{"formula": "VTaC₂(100) surface", "sg": "C2/m, No. 12", "case": "19.4 Å thick film", "xc": "r²SCAN", "WF [eV]": 3.92}